{"compound": "trigonal trihydrogen hexacyanocobaltate (CoC6N6H3)", "space_group": "No. 162", "system": "neutral point defect N_{i}, 32 atoms/cell", "method": "r2SCAN+rVV10", "net spin magnetization integrated over the cell [μ_B]": 3, "largest on-site spin moment [μ_B]": 2.703}
{"compound": "orthorhombic Sr2OBr2", "space_group": "No. 72", "system": "point defect P_{O}, substituted fraction x = 1/6", "method": "PBEsol", "net spin magnetization integrated over the cell [μ_B]": 1}
{"compound": "trigonal Mg4Sn3Ge3O16", "space_group": "No. 156", "system": "neutral point defect Vac_{Mg} (site 2 of 4), 26 atoms/cell", "method": "PBEsol", "net spin magnetization integrated over the cell [μ_B]": 2, "largest on-site spin moment [μ_B]": 0.330}
{"compound": "orthorhombic magnesium silicon nitride", "space_group": "No. 33", "system": "point defect Se_{N} (site 2 of 2), with 12.5% selenium", "method": "WC", "net spin magnetization integrated over the cell [μ_B]": 0.990, "largest on-site spin moment [μ_B]": 0.300}
{"compound": "trigonal lead hafnium titanium oxide (Pb3Hf2TiO9)", "space_group": "No. 156", "system": "vanadium-for-Hf substitution (site 1 of 2), substituted fraction x = 1/4", "method": "LDA+U", "net spin magnetization integrated over the cell [μ_B]": 1, "largest on-site spin moment [μ_B]": 1.002}
{"compound": "tetragonal ordered In0.75Ga0.25As", "space_group": "No. 115", "system": "point defect Zn_{In} (site 3 of 3), substituted fraction x = 1/12", "method": "LDA", "remark": "doubtful", "net spin magnetization integrated over the cell [μ_B]": 0.457, "largest on-site spin moment [μ_B]": 0.077}
{"compound": "trigonal WMo3S6Te2", "space_group": "No. 156", "system": "point defect Fe_{Mo} (site 3 of 3), with 16.7% iron", "method": "LDA+U", "net spin magnetization integrated over the cell [μ_B]": 2.055, "largest on-site spin moment [μ_B]": 2.606}
{"compound": "corundum-type gallium sesquioxide", "system": "point defect Au_{Ga}, with 6.25% gold", "method": "PBEsol", "net spin magnetization integrated over the cell [μ_B]": 2, "largest on-site spin moment [μ_B]": 0.850}
{"compound": "orthorhombic AgNCO", "space_group": "No. 63", "system": "point defect Si_{O}, with 8.33% silicon", "method": "TASK", "net spin magnetization integrated over the cell [μ_B]": 1.998, "largest on-site spin moment [μ_B]": 0.362}
{"compound": "antifluorite dimagnesium germanide", "space_group": "No. 225", "system": "point defect Cr_{Mg}, substituted fraction x = 1/32", "method": "HLE16", "net spin magnetization integrated over the cell [μ_B]": 3.999, "largest on-site spin moment [μ_B]": 4.311}
{"compound": "HgGaTeI", "system": "point defect Zn_{Ga} in a sheet, substituted fraction x = 1/9", "method": "r²SCAN", "net spin magnetization integrated over the cell [μ_B]": 1, "largest on-site spin moment [μ_B]": 0.130}
{"compound": "monoclinic silver platinum fluoride (Ag3PtF7)", "space_group": "No. 8", "system": "neutral point defect Vac_{Ag} (3-fold site), 33 atoms/cell", "method": "PBEsol", "net spin magnetization integrated over the cell [μ_B]": 0.931, "largest on-site spin moment [μ_B]": 0.195}
{"compound": "trigonal BaTiP2S8", "space_group": "No. 147", "system": "neutral point defect Vac_{P}, 36 atoms/cell", "method": "rev-vdW-DF2", "net spin magnetization integrated over the cell [μ_B]": 0.999, "largest on-site spin moment [μ_B]": 0.212}
{"compound": "tetragonal SrCuSeF", "space_group": "No. 129", "system": "point defect Na_{Sr}, with 25% sodium", "method": "WC", "remark": "doubtful", "net spin magnetization integrated over the cell [μ_B]": 0.000, "largest on-site spin moment [μ_B]": 0.000}
{"compound": "trigonal Ba3MgTaNbO9", "space_group": "No. 156", "system": "neutral point defect Vac_{Ba} (site 3 of 3), 30 atoms/cell", "method": "r2SCAN+D3(BJ)", "net spin magnetization integrated over the cell [μ_B]": 1.999, "largest on-site spin moment [μ_B]": 0.387}
{"compound": "monoclinic scandium aluminum nitride (ScAl2N3)", "space_group": "No. 8", "system": "point defect C_{N} (site 2 of 6), with 16.7% carbon", "method": "PBEsol", "remark": "doubtful", "net spin magnetization integrated over the cell [μ_B]": 0.163, "largest on-site spin moment [μ_B]": 0.046}
{"compound": "spinel nickel orthogermanate", "system": "point defect Fe_{Ge}, substituted fraction x = 1/4", "method": "LDA+U", "net spin magnetization integrated over the cell [μ_B]": 20, "largest on-site spin moment [μ_B]": 4.103}
{"compound": "MgTa2O6", "space_group": "P42/mnm", "system": "Fe substituting for Mg, 1 in 4", "method": "PBEsol", "net spin magnetization integrated over the cell [μ_B]": 4, "largest on-site spin moment [μ_B]": 3.437}
{"compound": "monoclinic potassium iododichloride (KICl2)", "space_group": "No. 15", "system": "neutral point defect Vac_{Cl}, 32 atoms/cell", "method": "PBEsol", "net spin magnetization integrated over the cell [μ_B]": 1, "largest on-site spin moment [μ_B]": 0.462}
{"compound": "monoclinic magnesium titanium niobium oxide (MgTiNb2O8)", "space_group": "No. 5", "system": "point defect Ge_{Nb} (8-fold site), substituted fraction x = 1/4", "method": "r²SCAN", "net spin magnetization integrated over the cell [μ_B]": 1, "largest on-site spin moment [μ_B]": 0.216}
{"compound": "MgCd3HgTe5", "space_group": "R3m", "system": "Bi substituting for Te (next to 3 Cd and 1 Mg), 1 in 20", "method": "r2SCAN+D3(BJ)-ATM", "remark": "doubtful: the moment doesn't fit the electron count, so bands are partly filled on this k-mesh", "net spin magnetization integrated over the cell [μ_B]": 0.774, "largest on-site spin moment [μ_B]": 0.231}
{"compound": "monoclinic potassium indium sulfide (KIn5S8)", "space_group": "No. 12", "system": "neutral point defect Vac_{In} (site 3 of 3), 28 atoms/cell", "method": "PBEsol+D3(BJ)", "net spin magnetization integrated over the cell [μ_B]": 1}
{"compound": "AgTl2I3", "space_group": "R-3", "system": "Te substituting for I (1-fold site), 1 in 18", "method": "LDA", "net spin magnetization integrated over the cell [μ_B]": 1, "largest on-site spin moment [μ_B]": 0.625}
{"compound": "orthorhombic InAlB2N4", "space_group": "No. 25", "system": "neutral point defect Vac_{Al}, 32 atoms/cell", "method": "PBEsol", "net spin magnetization integrated over the cell [μ_B]": 1, "largest on-site spin moment [μ_B]": 0.312}
{"compound": "monoclinic calcium molybdenum oxide (CaMoO4)", "space_group": "No. 12", "system": "point defect Bi_{Ca} (site 1 of 2), substituted fraction x = 1/4", "method": "r²SCAN", "net spin magnetization integrated over the cell [μ_B]": 1, "largest on-site spin moment [μ_B]": 0.396}
{"compound": "ZnAl2SnO6", "space_group": "R3", "system": "Sb substituting for Sn, 1 in 4", "method": "r2SCAN+rVV10", "net spin magnetization integrated over the cell [μ_B]": 1, "largest on-site spin moment [μ_B]": 0.188}
{"compound": "KAs4O6Br", "space_group": "P6/mmm", "system": "neutral As vacancy, 36-atom cell", "method": "BLYP+D3", "remark": "doubtful: the moment doesn't fit the electron count, so bands are partly filled on this k-mesh", "net spin magnetization integrated over the cell [μ_B]": 2.888, "largest on-site spin moment [μ_B]": 0.313}
{"compound": "palmierite-type barium orthovanadate", "system": "point defect Te_{V}, with 25% tellurium", "method": "SOGGA", "remark": "doubtful", "net spin magnetization integrated over the cell [μ_B]": 0.200, "largest on-site spin moment [μ_B]": 0.047}
{"compound": "HgC4N2H4Br2", "space_group": "C2/m", "system": "neutral C-on-N antisite, 26-atom cell", "method": "rVV10", "net spin magnetization integrated over the cell [μ_B]": 1, "largest on-site spin moment [μ_B]": 0.184}
{"compound": "AmO2", "space_group": "Fm-3m", "system": "neutral Am vacancy, 24-atom cell", "method": "PBEsol+U", "net spin magnetization integrated over the cell [μ_B]": 31, "largest on-site spin moment [μ_B]": 4.765}
{"compound": "trigonal hafnium chromium nitride (Hf2CrN3)", "space_group": "No. 164", "system": "point defect Co_{Cr}, substituted fraction x = 1/8", "method": "HISS", "net spin magnetization integrated over the cell [μ_B]": 18.33, "largest on-site spin moment [μ_B]": 2.468}
{"compound": "trigonal Ga6Al2AsSb7", "space_group": "No. 156", "system": "neutral point defect Vac_{Ga} (site 5 of 6), 48 atoms/cell", "method": "r2SCAN+D3(BJ)-ATM", "remark": "doubtful: the moment doesn't fit the electron count, so bands are partly filled on this k-mesh", "net spin magnetization integrated over the cell [μ_B]": 0.881, "largest on-site spin moment [μ_B]": 0.219}